According to OFR2, the point defect Pb_Mo (next to 4 Nb and 4 Ta) in orthorhombic Mo4 Nb3 Ta1 [Pmmm, #47] (1 out of 16) has an average DOS within approximately ±0.4 eV of the Fermi level of 0.703 states/eV per atom. According to r2SCAN meta-GGA, MgPdF4 [Cmmm] has a formation energy from the elements of -2.42 eV/atom. At the DFT (PBEsol) level, the point defect Sc_Hf^× in monoclinic C4 Hf1 Sc2 Ta1 [P2/m, #10] (32-atom supercell, elemental reference states) shows a formation energy of 1.60 eV. At the r2SCAN meta-GGA level, the (100) facet of monoclinic Co4 Fe5 Ge1 [C2/m, #12] (thickness t = 23.0 Å) shows a magnetic moment of 2.08 Bohr magnetons per atom. According to r2SCAN meta-GGA, the (001) facet of orthorhombic Hf5 Nb1 Ru6 [Immm, #71] (thickness t = 20.3 Å) has an average nearest-neighbor distance of 2.722 Å, a separation of the film's two opposite outermost atomic planes of 18.36 Å and a minimum atomic pair distance r_min of 2.532 Å. At the r2SCAN meta-GGA level, the (100) facet of monoclinic NaNiO2 (thickness t = 7.5 Å) shows an average nearest-neighbor distance of 1.970 Å, a separation of the film's two opposite outermost atomic planes of 6.910 Å and a minimum atomic pair distance r_min of 1.842 Å. According to SevenNet-l3i5 (machine-learned potential), cubic Cd1 F6 Mg1 Rb2 [Fm-3m, #225] has a formation energy from the elements of -2.90 eV/atom. According to r2SCAN meta-GGA, the (0001) facet of rhombohedral Ag6 Au8 Pt1 [R-3, #148] (thickness t = 11.6 Å) has a work function Φ of 4.92 eV. At the r2SCAN meta-GGA level, trigonal Al6 As3 Ga12 N14 O1 [P31m, #157] shows a unit-cell parameter a of 5.698 Å and a lattice constant c of 16.46 Å. At the DFT-LDA level, the (110) surface of RbKCl2 [Fm-3m] (10.8 Å film) shows an ionization energy of 5.74 eV. At the HSE06 hybrid DFT level, the (100) facet of orthorhombic Mg2 O3 Sr1 [Immm, #71] (thickness t = 6.7 Å) shows a calculated smallest direct gap of 3.681 eV. At the r2SCAN meta-GGA level, the (10-11) facet of rhombohedral Cr6 Ti7 [R-3m, #166] (thickness t = 4.1 Å) shows a work function Φ of 3.49 eV. According to DFT (PBEsol), the (010) facet of orthorhombic Ir5 Ta1 [Cmmm, #65] (thickness t = 11.6 Å) has a surface energy σ of 3.04 J m-2. At the MS1 level, Bi substituting for Sn (site 6 of 7) in Sn7Ge2Si5 [Imm2] (1 in 14) shows an average DOS within approximately ±0.4 eV of the Fermi level of 0.205 states/eV per atom. According to r2SCAN meta-GGA, the point defect Va_Zn^× in cubic Ni1 Pd2 Zn1 [Fm-3m, #225] (32-atom supercell, elemental reference states) (remark: doubtful: the run may have ended in a false, metastable or unconverged electronic or spin state) has a formation energy of 2.13 eV. According to r2SCAN meta-GGA, the point defect Ga_Ni in hcp Ni (1 out of 36) has an average DOS within approximately ±0.4 eV of the Fermi level of 1.375 states/eV per atom, a spin polarization ratio near the Fermi energy of -75.59 %, a total magnetization of the cell of 22.55 μB and a max. atomic spin moment m_s of 0.742 μB. According to HSE06 hybrid DFT, the (11-20) facet of rhombohedral As1 Hg1 Sb1 [R3m, #160] (thickness t = 9.7 Å) has a calculated E_gap of 0.60 eV. According to r²SCAN+D4, a two-dimensional (2D) nanosheet of trigonal B1 Se1 [P-3m1, #164] (1L nanosheet) has an ionization energy of 5.89 eV. In experiments on Al (fcc, Fm-3m), the work function is 4.41 eV ((001) face). According to DFT (PBEsol), the (001) facet of cubic Al [P4_132, #213] (thickness t = 8.7 Å) has a work function Φ of 4.15 eV. At the EAM (force field) level, tetragonal Cu1 Pd2 Zr1 [I4/mmm, #139] (remark: doubtful: it relaxed to a cell whose proportions differ from the given one's by over 8%) shows a min. optical phonon freq. at Γ (imag. as negative) of 112.8 cm-1. At the HSE06 hybrid DFT level, a slab model of the (11-20) surface of Al1 P1 S1 Zn1 (thickness ≈ 13 Å, indices referred to the ordered cell) shows a calculated E_gap of 2.57 eV. According to r²SCAN+SOC, the (11-20) facet of rhombohedral C4 V3 Zr1 [R-3m, #166] (thickness t = 7.5 Å) has an average DOS within approximately ±0.2 eV of the Fermi level of 0.462 states/eV per atom. At the r2SCAN meta-GGA level, the point defect Ga_In in orthorhombic In1 K2 Na1 Sb2 [Cmce, #64] (1 out of 4) shows a unit-cell parameter a of 14.02 Å, a unit-cell parameter b of 16.39 Å, a lattice constant c of 7.005 Å, a mean distance between the dopant and its 4 nearest neighbours of 2.817 Å and a relative change in mean atomic volume of -1.459 %. At the r2SCAN meta-GGA level, a neutral Au vacancy (site 3 of 4) in PdAu9Ag2 [P4/mmm] (24-atom cell) shows a largest host-atom relaxation distance of 0.049 Å.